Calculated properties

Q: What does r2SCAN+rVV10 give for InS3Si (C2/m) (absolute temperature 300 K)?
A: The lattice thermal conductivity κ_L of an individual 100 nm crystallite along the a axis is 0.98 W/(m K), the κ_L along b in a single 100 nm grain is 5.1 W/(m K) and the κ_L ∥ c (within one 100 nm grain) is 0.55 W/(m K).

Task: estimate the r2SCAN meta-GGA result for O8SmTlW2 (C2/c) (absolute temperature 300 K).
Answer: lattice thermal conductivity κ_L of an individual 100 nm crystallite along the a axis 1.7 W/(m K), κ_L along b in a single 100 nm grain 1.1 W/(m K) and κ_L ∥ c (within one 100 nm grain) 2.1 W/(m K)

Q: What does r2SCAN+U give for Cr2O11P3 (C2/c) (absolute temperature 600 K)?
A: The lattice thermal conductivity κ_L of an individual 100 nm crystallite along the a axis is 2.0 W/(m K), the κ_L along b in a single 100 nm grain is 2.0 W/(m K) and the κ_L ∥ c (within one 100 nm grain) is 2.7 W/(m K).

Q: What does r2SCAN+U give for Mn3V2O8 (Cmce) (at 600 K)?
A: The lattice thermal conductivity κ_L of an individual 100 nm crystallite along the a axis is 2.0 W/(m K), the κ_L along b in a single 100 nm grain is 1.7 W/(m K) and the κ_L ∥ c (within one 100 nm grain) is 2.0 W/(m K).

Task: estimate the r2SCAN meta-GGA result for Zn2Sn2As3N (C2) (at 600 K).
Answer: lattice thermal conductivity κ_L of an individual 100 nm crystallite along the a axis 2.6 W/(m K), κ_L along b in a single 100 nm grain 2.8 W/(m K) and κ_L ∥ c (within one 100 nm grain) 2.7 W/(m K)

Q: What does r2SCAN meta-GGA give for NaS2Tm (R-3m) (absolute temperature 300 K)?
A: The lattice thermal conductivity κ_L of an individual 100 nm crystallite along the a axis is 4.3 W/(m K), the κ_L along b in a single 100 nm grain is 4.3 W/(m K) and the κ_L ∥ c (within one 100 nm grain) is 1.1 W/(m K).

Q: What does r2SCAN meta-GGA give for S5Sm2U (Pnma) (absolute temperature 300 K)?
A: The lattice thermal conductivity κ_L of an individual 100 nm crystallite along the a axis is 1.4 W/(m K), the κ_L along b in a single 100 nm grain is 1.7 W/(m K) and the κ_L ∥ c (within one 100 nm grain) is 1.6 W/(m K).

Task: estimate the r2SCAN meta-GGA result for Mg2O4Pd (Cmmm) (absolute temperature 300 K).
Answer: lattice thermal conductivity κ_L of an individual 100 nm crystallite along the a axis 9.4 W/(m K), κ_L along b in a single 100 nm grain 6.8 W/(m K) and κ_L ∥ c (within one 100 nm grain) 32 W/(m K)

Q: What does r2SCAN meta-GGA give for ZnGeAsP (I212121) (at 300 K)?
A: The lattice thermal conductivity κ_L of an individual 100 nm crystallite along the a axis is 7.6 W/(m K), the κ_L along b in a single 100 nm grain is 8.1 W/(m K) and the κ_L ∥ c (within one 100 nm grain) is 6.8 W/(m K).

Q: What does r2SCAN+U give for F5O7V4 (P1) (absolute temperature 300 K)?
A: The lattice thermal conductivity κ_L of an individual 100 nm crystallite along the a axis is 3.0 W/(m K), the κ_L along b in a single 100 nm grain is 3.4 W/(m K) and the κ_L ∥ c (within one 100 nm grain) is 2.5 W/(m K).

Q: What does r2SCAN+rVV10 give for TlSmS2 (R-3m) (at 300 K)?
A: The lattice thermal conductivity κ_L of an individual 100 nm crystallite along the a axis is 1.9 W/(m K), the κ_L along b in a single 100 nm grain is 1.9 W/(m K) and the κ_L ∥ c (within one 100 nm grain) is 0.87 W/(m K).

Task: estimate the r2SCAN+rVV10 result for AsCaMg2Sb (P3m1) (absolute temperature 300 K).
Answer: lattice thermal conductivity κ_L of an individual 100 nm crystallite along the a axis 3.3 W/(m K), κ_L along b in a single 100 nm grain 3.3 W/(m K) and κ_L ∥ c (within one 100 nm grain) 2.4 W/(m K)

Q: What does r2SCAN+rVV10 give for HfSe6Zr2 (P-3m1) (absolute temperature 600 K)?
A: The lattice thermal conductivity κ_L of an individual 100 nm crystallite along the a axis is 3.6 W/(m K), the κ_L along b in a single 100 nm grain is 3.6 W/(m K) and the κ_L ∥ c (within one 100 nm grain) is 0.41 W/(m K).

Task: estimate the r2SCAN meta-GGA result for Ba2Sc2O5 (Pbam) (at 300 K).
Answer: lattice thermal conductivity κ_L of an individual 100 nm crystallite along the a axis 3.4 W/(m K), κ_L along b in a single 100 nm grain 2.7 W/(m K) and κ_L ∥ c (within one 100 nm grain) 2.9 W/(m K)

Task: estimate the r2SCAN meta-GGA result for CrCuS4Sn (Imma) (absolute temperature 300 K).
Answer: lattice thermal conductivity κ_L of an individual 100 nm crystallite along the a axis 3.8 W/(m K), κ_L along b in a single 100 nm grain 3.6 W/(m K) and κ_L ∥ c (within one 100 nm grain) 3.1 W/(m K)

Task: estimate the r2SCAN+U result for beta-sodium ferrite (absolute temperature 600 K).
Answer: lattice thermal conductivity κ_L of an individual 100 nm crystallite along the a axis 2.8 W/(m K), κ_L along b in a single 100 nm grain 3.3 W/(m K) and κ_L ∥ c (within one 100 nm grain) 3.3 W/(m K)